compound  symmetry  functional  result
In$_2$Zn$_2$Pd$_3$  C2/m  r²SCAN  unsigned quadrupole coupling constant (QCC) of In 186 MHz; highest pure quadrupole resonance frequency of indium 30.9 MHz
LaScPd5Si2  P4/mmm  r²SCAN  unsigned quadrupole coupling constant (QCC) of Sc 5.38 MHz; highest pure quadrupole resonance frequency of scandium 1.15 MHz; principal EFG component V$_{zz}$ at the Si site 0.14 ×10²¹ V/m²; electric field gradient asymmetry η at the silicon nucleus 0.00
VLiO$_2$  C2/m  r2SCAN+U  unsigned quadrupole coupling constant (QCC) of V 7.84 MHz; highest pure quadrupole resonance frequency of vanadium 1.55 MHz; principal EFG component V$_{zz}$ at the O site -0.72 ×10²¹ V/m²; electric field gradient asymmetry η at the oxygen nucleus 0.90; unsigned quadrupole coupling constant (QCC) of O 0.444 MHz; highest pure quadrupole resonance frequency of oxygen 0.119 MHz
Ca2CrSbO6  P21/c  r2SCAN+U  unsigned quadrupole coupling constant (QCC) of Cr 1.47 MHz; highest pure quadrupole resonance frequency of chromium 0.735 MHz; principal EFG component V$_{zz}$ at the Sb site -1.46 ×10²¹ V/m²; electric field gradient asymmetry η at the antimony nucleus 0.47; unsigned quadrupole coupling constant (QCC) of Sb 19.2 MHz; highest pure quadrupole resonance frequency of antimony 5.54 MHz
BaGa2Si2  Cmcm  r²SCAN  unsigned quadrupole coupling constant (QCC) of Ga 11.4 MHz; highest pure quadrupole resonance frequency of gallium 5.72 MHz; principal EFG component V$_{zz}$ at the Si site 0.86 ×10²¹ V/m²; electric field gradient asymmetry η at the silicon nucleus 0.47
PdCoMg$_4$La$_2$  Amm2  r²SCAN  unsigned quadrupole coupling constant (QCC) of Pd 210 MHz; highest pure quadrupole resonance frequency of palladium 60.2 MHz
Ba2TaNb4O9  P4/mmm  r²SCAN  unsigned quadrupole coupling constant (QCC) of Ta 2663 MHz; highest pure quadrupole resonance frequency of tantalum 571 MHz
Nb$_2$MnCaN$_4$  Cmcm  r²SCAN  unsigned quadrupole coupling constant (QCC) of Mn 19.5 MHz; highest pure quadrupole resonance frequency of manganese 5.79 MHz; principal EFG component V$_{zz}$ at the Nb site -3.82 ×10²¹ V/m²; electric field gradient asymmetry η at the niobium nucleus 0.35; unsigned quadrupole coupling constant (QCC) of Nb 29.6 MHz; highest pure quadrupole resonance frequency of niobium 4.88 MHz
Bi$_2$Sc$_2$Ca$_2$As  I4/mmm  r2SCAN+rVV10  unsigned quadrupole coupling constant (QCC) of Sc 47.2 MHz; highest pure quadrupole resonance frequency of scandium 10.0 MHz; principal EFG component V$_{zz}$ at the Bi site -17.1 ×10²¹ V/m²; electric field gradient asymmetry η at the bismuth nucleus 0.00; unsigned quadrupole coupling constant (QCC) of Bi 175 MHz; highest pure quadrupole resonance frequency of bismuth 29.1 MHz
NiCrGe  P$\bar{6}$2m  r²SCAN  unsigned quadrupole coupling constant (QCC) of Ni 5.48 MHz; highest pure quadrupole resonance frequency of nickel 3.10 MHz
PaGaBaO$_5$  C2/c  r²SCAN  unsigned quadrupole coupling constant (QCC) of Ga 8.82 MHz; highest pure quadrupole resonance frequency of gallium 4.84 MHz; principal EFG component V$_{zz}$ at the Pa site -29.5 ×10²¹ V/m²; electric field gradient asymmetry η at the protactinium nucleus 0.40
InZn$_3$Mg$_4$Ba$_2$  P$\bar{4}$m2  r²SCAN  unsigned quadrupole coupling constant (QCC) of In 219 MHz; highest pure quadrupole resonance frequency of indium 36.5 MHz
ZnPd$_2$Ti$_2$  P4/mbm  r²SCAN  unsigned quadrupole coupling constant (QCC) of Pd 116 MHz; highest pure quadrupole resonance frequency of palladium 34.7 MHz; principal EFG component V$_{zz}$ at the Zn site 4.17 ×10²¹ V/m²; electric field gradient asymmetry η at the zinc nucleus 0.00; unsigned quadrupole coupling constant (QCC) of Zn 12.3 MHz; highest pure quadrupole resonance frequency of zinc 3.69 MHz
hexagonal Nd$_8$CoGa$_3$  P6$_3$mc  r²SCAN  unsigned quadrupole coupling constant (QCC) of Ga 11.3 MHz; highest pure quadrupole resonance frequency of gallium 6.39 MHz
MgBa$_2$Te$_3$O$_{12}$  R$\bar{3}$m  r²SCAN  unsigned quadrupole coupling constant (QCC) of Mg 2.66 MHz; highest pure quadrupole resonance frequency of magnesium 0.797 MHz; principal EFG component V$_{zz}$ at the Te site -29.1 ×10²¹ V/m²; electric field gradient asymmetry η at the tellurium nucleus 0.09
Al$_2$GaPtBa  I4mm  r²SCAN  unsigned quadrupole coupling constant (QCC) of Ga 5.41 MHz; highest pure quadrupole resonance frequency of gallium 2.71 MHz; principal EFG component V$_{zz}$ at the Al site 1.64 ×10²¹ V/m²; electric field gradient asymmetry η at the aluminum nucleus 0.07; unsigned quadrupole coupling constant (QCC) of Al 5.80 MHz; highest pure quadrupole resonance frequency of aluminum 1.74 MHz